{"formula": "interstitial O near the interface of SiO2 on Si(001) under 1.5% biaxial compression", "case": "0.1 Å into Si from interface 1, 2 Si bonds at q = 0, 2 Si bonds at q = -2", "xc": "TASK", "remark": "one site in one model; shallow levels aren't counted", "stable defect charge state q from VBM to CBM of Si [e]": 0.00}